Computed values

When an ordered monolayer of the amine C12H27N (R-NH2 → RNH2*, R = dodecyl) on bare Ru(0001) (5.29 molecules per nm², 1 per cell) is calculated with rev-vdW-DF2 (remark: not checked against measurements), the reaction energy per molecule (from the uncoated surface and the gas, negative if favourable) is -1.92 eV, the reaction energy per area (from the uncoated surface and the gas, negative if favourable) is -10.1 eV/nm² and the work function of the uncoated surface is 5.35 eV.

When an ordered monolayer of the phosphonic acid C8H19O3P (R-PO(OH)2 → RPO3* + H2, R = octyl) on bare Mo(110) substrate (4.77 molecules per nm², 1 per cell) is calculated with r²SCAN+rVV10 on rev-vdW-DF2 geometries (remark: not checked against measurements), the reaction energy per molecule (from the uncoated surface and the gas, negative if favourable) is -3.96 eV and the work function of the uncoated surface is 4.76 eV.

We ran r²SCAN+rVV10 on rev-vdW-DF2 geometries on an ordered monolayer of the thiol C11H24OS (R-SH → RS* + ½ H2, R = 11-hydroxyundecyl) on bare Co(0001) substrate (5.44 molecules per nm², 2 per cell) (remark: not checked against measurements) and found that its reaction energy per molecule (from the uncoated surface and the gas, negative if favourable) is -2.70 eV and its work function of the uncoated surface is 5.12 eV.

We ran optB88-vdW on rev-vdW-DF2 geometries on an ordered monolayer of the thiol C12H23F3S (R-SH → RS* + H*, R = 12,12,12-trifluorododecyl, H* on a surface anion) on bare monoclinic HfO2(001) (3.79 molecules per nm², 1 per cell) (remark: not checked against measurements) and found that its reaction energy per molecule (from the uncoated surface and the gas, negative if favourable) is -2.86 eV.

When an ordered monolayer of the aminosilane C14H16F17NSi (O-H* + R-SiMe2(NMe2) → O-SiMe2R* + HNMe2, R = 1H,1H,2H,2H-perfluorodecyl) on hydroxylated α-Al2O3(0001), with 15.3 bridging OH per nm² (3.41 molecules per nm², 2 per cell) is calculated with rev-vdW-DF2 (remark: not checked against measurements), the reaction energy per molecule (from the uncoated surface and the gas, negative if favourable) is 0.86 eV and the reaction energy per area (from the uncoated surface and the gas, negative if favourable) is 2.9 eV/nm².

When an ordered monolayer of the aminosilane C16H37NSi (O-H* + R-SiMe2(NMe2) → O-SiMe2R* + HNMe2, R = dodecyl) on α-SiO2(0001) (quartz) bearing 9.7 geminal Si-OH groups per nm² (2.44 molecules per nm², 2 per cell) is calculated with rev-vdW-DF2 (remark: not checked against measurements), the reaction energy per molecule (from the uncoated surface and the gas, negative if favourable) is -1.27 eV and the reaction energy per area (from the uncoated surface and the gas, negative if favourable) is -3.1 eV/nm².

We ran r²SCAN+rVV10 on rev-vdW-DF2 geometries on an ordered monolayer of the amine C12H27N (R-NH2 → RNH2*, R = dodecyl) on bare anatase TiO2(101) (5.17 molecules per nm², 2 per cell) (remark: not checked against measurements) and found that its reaction energy per molecule (from the uncoated surface and the gas, negative if favourable) is -2.12 eV.

We ran rev-vdW-DF2 on an ordered monolayer of the sulfonic acid C6H6O3S (R-SO3H → RSO3* + ½ H2, R = phenyl) on bare W(110) (4.04 molecules per nm², 2 per cell) (remark: not checked against measurements) and found that its reaction energy per molecule (from the uncoated surface and the gas, negative if favourable) is -2.79 eV, its reaction energy per area (from the uncoated surface and the gas, negative if favourable) is -11.3 eV/nm² and its work function of the uncoated surface is 5.10 eV.

We ran rev-vdW-DF2 on an ordered monolayer of the thiol C10H5F17S (R-SH → RS* + ½ H2, R = 1H,1H,2H,2H-perfluorodecyl) on bare Cu(100) substrate (2.25 molecules per nm², 1 per cell) (remark: not checked against measurements; without the metal adatoms that real thiolates bind) and found that its reaction energy per molecule (from the uncoated surface and the gas, negative if favourable) is -2.07 eV and its reaction energy per area (from the uncoated surface and the gas, negative if favourable) is -4.7 eV/nm².

When an ordered monolayer of the sulfonic acid C4H10O3S (R-SO3H → RSO3* + H*, R = butyl, H* on a surface anion) on WO3(001) (monoclinic, clean surface) (3.69 molecules per nm², 2 per cell) is calculated with optB88-vdW on rev-vdW-DF2 geometries (remark: not checked against measurements; protons moved, so the layer isn't quite the equation's product), the reaction energy per molecule (from the uncoated surface and the gas, negative if favourable) is -1.84 eV.